transition-state theory on r²SCAN+rVV10 run on single aluminum atom on the (100) face of tantalum (remark: this method missed its lab check on barriers) finished: hopping rate per path in the easiest direction at 25 °C = 3.8e-12 s⁻¹, hopping rate per path in the easiest direction at 100 °C = 2.9e-07 s⁻¹, hopping rate per path in the easiest direction at 250 °C = 0.11 s⁻¹, hopping rate per path in the easiest direction at 400 °C = 130 s⁻¹
transition-state theory on RPBE with r²SCAN+rVV10's prefactor run on single palladium atom on the (0001) face of ruthenium (remark: the same calculation in r2SCAN+rVV10 missed its lab check on barriers; only a scale, as the barrier is under 3 kT) finished: hopping rate per path in the easiest direction at 250 °C = 1e+11 s⁻¹, hopping rate per path in the easiest direction at 400 °C = 2e+11 s⁻¹
transition-state theory on RPBE with r²SCAN+rVV10's prefactor run on single antimony atom on the (0001) face of osmium (remark: the same calculation in r2SCAN+rVV10 missed its lab check on barriers) finished: hopping rate per path in the easiest direction at 25 °C = 9e+08 s⁻¹, hopping rate per path in the easiest direction at 100 °C = 4.2e+09 s⁻¹, hopping rate per path in the easiest direction at 250 °C = 2.4e+10 s⁻¹, hopping rate per path in the easiest direction at 400 °C = 6.4e+10 s⁻¹
transition-state theory on r²SCAN+rVV10 with PBEsol's prefactor run on single Ti atom adsorbed on Rh(111) at a biaxial strain of −1.5% (remark: not checked against measurements; the slab's magnetism may be an artefact) finished: hopping rate per path in the easiest direction at 25 °C = 3.1e+07 s⁻¹, hopping rate per path in the easiest direction at 100 °C = 3.1e+08 s⁻¹, hopping rate per path in the easiest direction at 250 °C = 4.3e+09 s⁻¹, hopping rate per path in the easiest direction at 400 °C = 1.8e+10 s⁻¹
transition-state theory on PBEsol run on single bismuth atom on the (0001) face of hafnium (remark: the same calculation in r2SCAN+rVV10 missed its lab check on barriers; only a scale, as the barrier is under 3 kT) finished: hopping rate per path in the easiest direction at 100 °C = 4.9e+10 s⁻¹, hopping rate per path in the easiest direction at 250 °C = 1.2e+11 s⁻¹, hopping rate per path in the easiest direction at 400 °C = 1.9e+11 s⁻¹
transition-state theory on RPBE with r²SCAN+rVV10's prefactor run on single chromium atom on the (110) face of aluminum (remark: the same calculation in r2SCAN+rVV10 missed its lab check on barriers; the adatom is metastable, as it's lower once it enters or rearranges the surface) finished: hopping rate per path in the easiest direction at 25 °C = 46000 s⁻¹, hopping rate per path in the easiest direction at 100 °C = 1.8e+06 s⁻¹, hopping rate per path in the easiest direction at 250 °C = 1.1e+08 s⁻¹, hopping rate per path in the easiest direction at 400 °C = 1.1e+09 s⁻¹
transition-state theory on r²SCAN+rVV10 run on single Au adatom on monolayer h-BN under 1.5% of biaxial tension (remark: this method missed its lab check on barriers; only a scale, as the barrier is under 3 kT) finished: hopping rate per path in the easiest direction at 250 °C = 1.4e+11 s⁻¹, hopping rate per path in the easiest direction at 400 °C = 2.2e+11 s⁻¹
transition-state theory on RPBE with PBEsol's prefactor run on single Ti adatom on Ti(0001) at +3% biaxial strain (remark: not checked against measurements; only a scale, as the barrier is under 3 kT) finished: hopping rate per path in the easiest direction at 25 °C = 2.1e+11 s⁻¹, hopping rate per path in the easiest direction at 100 °C = 3e+11 s⁻¹, hopping rate per path in the easiest direction at 250 °C = 4.6e+11 s⁻¹, hopping rate per path in the easiest direction at 400 °C = 5.9e+11 s⁻¹
transition-state theory on r²SCAN+rVV10 run on single Nb atom adsorbed on bare Si(100) in the p(2×2) asymmetric-dimer reconstruction (remark: this method missed its lab check on barriers; assumes that the spin changes freely along the path) finished: hopping rate per path in the easiest direction at 25 °C = 8.8e-16 s⁻¹, hopping rate per path in the easiest direction at 100 °C = 3.7e-10 s⁻¹, hopping rate per path in the easiest direction at 250 °C = 0.00094 s⁻¹, hopping rate per path in the easiest direction at 400 °C = 3.4 s⁻¹
transition-state theory on r²SCAN+rVV10 run on a single Ti adatom on Mo(110) under 3% of biaxial tension (remark: not checked against measurements) finished: hopping rate per path in the easiest direction at 25 °C = 1.9e+06 s⁻¹, hopping rate per path in the easiest direction at 100 °C = 3.3e+07 s⁻¹, hopping rate per path in the easiest direction at 250 °C = 8.6e+08 s⁻¹, hopping rate per path in the easiest direction at 400 °C = 5.2e+09 s⁻¹
transition-state theory on rev-vdW-DF2 with r²SCAN+rVV10's prefactor run on a single H adatom on bare InP(110) (remark: the same calculation in r2SCAN+rVV10 missed its lab check on barriers) finished: hopping rate per path in the easiest direction at 25 °C = 8.1e-08 s⁻¹, hopping rate per path in the easiest direction at 100 °C = 0.0010 s⁻¹, hopping rate per path in the easiest direction at 250 °C = 48 s⁻¹, hopping rate per path in the easiest direction at 400 °C = 20000 s⁻¹
transition-state theory on PBEsol with r²SCAN+rVV10's prefactor run on single palladium atom on the (110) face of copper (remark: the same calculation in r2SCAN+rVV10 missed its lab check on barriers) finished: hopping rate per path in the easiest direction at 25 °C = 450000 s⁻¹, hopping rate per path in the easiest direction at 100 °C = 9.8e+06 s⁻¹, hopping rate per path in the easiest direction at 250 °C = 3.3e+08 s⁻¹, hopping rate per path in the easiest direction at 400 °C = 2.3e+09 s⁻¹